Simulation summary

With RPBE at r2SCAN's lattice, we obtain for C on Si's site next to Ge on Si's site in alpha-quartz SiO2 [P3221] (charge 0, C1 symmetry, local vibrational mode: the 2nd highest of 5, in a phonon gap) (remark: its lab check passed, but had no case like this) a harm. freq. of 954 cm⁻¹.